Computed values

At the r2SCAN+rVV10 level, the etch step *PH2 + *PH → *P + PH3(g) (PH3 forming from PH2 and a neighbouring PH; once the site has reacted with 3 HBr) on bare (110)-oriented GaP substrate (1.25 nm² cell) shows a P-H distance at the transition state (a bond that the reaction forms) of 1.90 Å, a phosphorus–hydrogen separation in the transition state for the bond that breaks of 1.63 Å, a P-Ga bond length at the saddle point, shorter of two broken bonds of 2.40 Å, a P-Ga distance at the TS (longer of the two bonds cleaved) of 3.09 Å and a transition-state imaginary frequency ν‡ (lower limit) of 973 1/cm.